We ran r2SCAN+rVV10 on a gain peak (mostly the antisymmetric N-C stretch of CH3 bonded to N) in the infrared difference spectrum (after less before, reacting groups only, field normal to the surface, 20 cm-1 line width) of the step O-H* + Mo(NMe2)4 → O-Mo(NMe2)3* + HNMe2 on (101)-oriented alpha-cristobalite SiO2 with 4.9 Q3 Si-OH surface sites per nm² (1.6 nm² cell) (remark: such values missed their lab check in r2SCAN+rVV10; the product may have lower forms) and found that its harmonic wavenumber is 1167 1/cm.